First-principles data

L12 MnPt3, ε_biax = +2% in the (111) plane, all other strains zero by PBEsol+SOC → density of states within about 0.2 eV of the Fermi level 0.890 states/eV per atom, largest spin moment on one atom 3.775 μB, largest orbital moment on one atom, in size 0.014 μB [lab value: unstrained MnPt3 (Pm-3m): ordered moment 3.6 μB (for Mn)]
YAuInGa4 [P4/mmm] by AM05+SOC → density of states within about 0.2 eV of the Fermi level 0.417 states/eV per atom
ScAg2Si2 [I4/mmm], fixed EuAg2Si2 cell by PBEsol+U+SOC → density of states within about 0.2 eV of the Fermi level 0.295 states/eV per atom
marcasite-type ruthenium dinitride, pressurized to 6 GPa by PBEsol → density of states within about 0.2 eV of the Fermi level 0.358 states/eV per atom
PdNi2Al [P4/mmm] by HISS (remark: doubtful: the cell isn't fully relaxed) → density of states within about 0.2 eV of the Fermi level 0.339 states/eV per atom, spin polarisation near the Fermi level -34.71 %, largest spin moment on one atom 0.784 μB
HfV3N2 [Amm2] by AM05 → density of states within about 0.2 eV of the Fermi level 0.863 states/eV per atom
Cu4SnSb [P4/mmm], fixed Ag4SnSb cell by PBEsol → density of states within about 0.2 eV of the Fermi level 0.411 states/eV per atom
WCo4Al3 [I4/mmm], fixed WRu4Al3 cell by WC → density of states within about 0.2 eV of the Fermi level 0.385 states/eV per atom, spin polarisation near the Fermi level 63.20 %, largest spin moment on one atom 0.784 μB